Computed values

crystal	space group	method	remark	result
W2MoAl	P42/mmc	r²SCAN	-	mean Bader basin volume V<sub>Bader</sub> of W 18.9 Å^3; mean Bader basin volume V<sub>Bader</sub> of Mo 16.6 Å^3; mean Bader basin volume V<sub>Bader</sub> of Al 6.9 Å^3
magnesium cobalt boride Mg<sub>2</sub>CoB<sub>6</sub>	#55	r²SCAN	-	unscreened free-carrier plasma energy ħω_p 2.39 eV; lowest principal unscreened plasma frequency 1.60 eV; lowest plasmon frequency 21.23 eV; solar absorptance α<sub>s</sub> (opaque) 58 %; T<sub>vis</sub> of a 10 nm film 31 %; hyperbolic window width 0.21 eV
Sr<sub>6</sub>Sn<sub>2</sub>ON	#225	r2SCAN+rVV10	metallic, and in good metals electrons carry most of the heat	bulk/shear modulus ratio 1.50; longitudinal wave velocity 4.41 km s⁻¹; shear wave velocity 2.62 km s⁻¹; v<sub>m</sub> 2.90 km s⁻¹; θ<sub>Debye</sub> 286 K; minimum phonon thermal conductivity 0.59 W/m·K
intermetallic LaYIrGa	#38	r²SCAN	-	CIELAB lightness L* 77; redness (a*) 1; b* value 1; C* 2